Crystal & System & Functional & Remark & Result \\
\hline
clean Al(111) & ordered monolayer of the thiol C12H23F3S (R-SH → RS* + ½ H2, R = 12,12,12-trifluorododecyl), 4.15 molecules per nm², 2 per cell & r2SCAN+rVV10 on rev-vdW-DF2 geometries & not checked against measurements; a thicker slab binds a little more weakly & per-molecule reaction energy ΔE$_r$ (from the uncoated surface and gaseous reactant, ΔE$_r$ < 0 favorable) -2.13 eV \\
clean Ni(111) & ordered monolayer of the alcohol C4H10O (R-OH → RO* + ½ H2, R = butyl), 4.81 molecules per nm², 1 per cell & r2SCAN+rVV10 on rev-vdW-DF2 geometries & not checked against measurements & per-molecule reaction energy ΔE$_r$ (from the uncoated surface and gaseous reactant, ΔE$_r$ < 0 favorable) -1.25 eV; work function of the surface without the monolayer 5.00 eV \\
bare Au(111) & ordered monolayer of the amine C8H19N (R-NH2 → RNH2*, R = octyl), 5.49 molecules per nm², 2 per cell & optB88-vdW on rev-vdW-DF2 geometries & not checked against measurements; without the herringbone reconstruction; not every molecule is bonded to the surface & per-molecule reaction energy ΔE$_r$ (from the uncoated surface and gaseous reactant, ΔE$_r$ < 0 favorable) -1.49 eV \\
bare (10$\bar{1}$0) surface of GaN & ordered monolayer of the phosphonic acid C6H2F5O3P (R-PO(OH)2 → RPO3H* + H*, R = pentafluorophenyl, H* on a surface anion), 4.06 molecules per nm², 2 per cell & optB88-vdW on rev-vdW-DF2 geometries & not checked against measurements; protons moved, so the layer isn't quite the equation's product & per-molecule reaction energy ΔE$_r$ (from the uncoated surface and gaseous reactant, ΔE$_r$ < 0 favorable) -4.94 eV \\
bare (110) surface of RuAl & ordered monolayer of the carboxylic acid C12H22O2 (R-COOH → RCOO* + ½ H2, R = undec-10-enyl), 3.99 molecules per nm², 1 per cell & rev-vdW-DF2 & not checked against measurements; r2SCAN+rVV10's magnetism here may be an artefact & per-molecule reaction energy ΔE$_r$ (from the uncoated surface and gaseous reactant, ΔE$_r$ < 0 favorable) -2.17 eV; reaction energy per unit area relative to the uncoated surface and gas-phase molecules (negative = favorable) -8.6 eV/nm²; work function of the surface without the monolayer 4.95 eV \\
H-capped Si(111) (every first-layer Si bearing a single H) & ordered monolayer of the alkene C8H7F9 (Si-H* + R-CH=CH2 → Si-CH2CH2R*, R = 1H,1H,2H,2H-perfluorohexyl), 3.13 molecules per nm², 2 per cell & rev-vdW-DF2 & not checked against measurements & per-molecule reaction energy ΔE$_r$ (from the uncoated surface and gaseous reactant, ΔE$_r$ < 0 favorable) -1.82 eV; reaction energy per unit area relative to the uncoated surface and gas-phase molecules (negative = favorable) -5.7 eV/nm² \\
clean Ru(0001) & ordered monolayer of the carboxylic acid C8H8O2 (R-COOH → RCOO* + ½ H2, R = benzyl), 3.17 molecules per nm², 1 per cell & optB88-vdW on rev-vdW-DF2 geometries & not checked against measurements & per-molecule reaction energy ΔE$_r$ (from the uncoated surface and gaseous reactant, ΔE$_r$ < 0 favorable) -2.04 eV \\
HfO$_2$(001) (monoclinic, clean surface) & ordered monolayer of the sulfonic acid C6H6O3S (R-SO3H → RSO3* + H*, R = phenyl, H* on a surface anion), 3.79 molecules per nm², 2 per cell & r2SCAN+rVV10 on rev-vdW-DF2 geometries & not checked against measurements; the surface may rebuild to a lower form & per-molecule reaction energy ΔE$_r$ (from the uncoated surface and gaseous reactant, ΔE$_r$ < 0 favorable) -3.29 eV \\
clean Rh(111) & ordered monolayer of the amine C4H11N (R-NH2 → RNH2*, R = butyl), 5.36 molecules per nm², 1 per cell & optB88-vdW on rev-vdW-DF2 geometries & not checked against measurements & per-molecule reaction energy ΔE$_r$ (from the uncoated surface and gaseous reactant, ΔE$_r$ < 0 favorable) -1.34 eV \\
ZrO$_2$($\bar{1}$11) (monoclinic, clean surface) & ordered monolayer of the thiol C7H8S (R-SH → RS* + H*, R = benzyl, H* on a surface anion), 4.51 molecules per nm², 2 per cell & BEEF-vdW on rev-vdW-DF2 geometries & not checked against measurements; protons moved, so the layer isn't quite the equation's product & per-molecule reaction energy ΔE$_r$ (from the uncoated surface and gaseous reactant, ΔE$_r$ < 0 favorable) -0.97 eV \\
bare Ir(111) & ordered monolayer of the alkyne C12H5F17 (R-C≡CH → RCC* + ½ H2, R = 1H,1H,2H,2H-perfluorodecyl), 2.62 molecules per nm², 1 per cell & rev-vdW-DF2 & not checked against measurements; a thicker slab probably binds a little more strongly & per-molecule reaction energy ΔE$_r$ (from the uncoated surface and gaseous reactant, ΔE$_r$ < 0 favorable) -2.47 eV; reaction energy per unit area relative to the uncoated surface and gas-phase molecules (negative = favorable) -6.5 eV/nm² \\
clean Cu(100) & ordered monolayer of the alcohol C12H26O (R-OH → RO* + ½ H2, R = dodecyl), 4.51 molecules per nm², 2 per cell & BEEF-vdW on rev-vdW-DF2 geometries & not checked against measurements & per-molecule reaction energy ΔE$_r$ (from the uncoated surface and gaseous reactant, ΔE$_r$ < 0 favorable) -0.96 eV; work function of the surface without the monolayer 4.73 eV \\